DFT results

HSE06 ΔSCF on r²SCAN geometries run on CuAu-type In0.5Ga0.5As, substitutional Pt impurity at the Ga site (Pt_Ga), In and Ga in alternate (001) planes (the real alloy is mostly random), charge -1, atom: As with 1 Ga at 2.43 Å, 1 Pt at 2.43 Å and 2 In at 2.64 Å, 2.4 Å from the defect (remark: such values missed their lab check; one k-point can split like atoms by about 0.3 eV) finished: core-level As 3d binding-energy shift (relative to the perfect crystal) = -0.31 eV
HSE06 ΔSCF on r²SCAN geometries run on GaAs, antisite As on the Ga sublattice adjacent to a substitutional O impurity at the As site (As_Ga–O_As), charge -1, atom: As with 3 As at 2.50 to 3.03 Å, 1 Ga at 2.67 Å and 1 O at 2.75 Å, part of the defect (remark: such values missed their lab check; one k-point can split like atoms by about 0.3 eV) finished: core-level As 3d binding-energy shift (relative to the perfect crystal) = 0.15 eV